{"formula": "C24H18N4", "sg": "P-1", "xc": "HSE06 hybrid DFT", "calculated minimum direct band gap [eV]": 3.42, "calculated Eg (with SOC) [eV]": 3.20}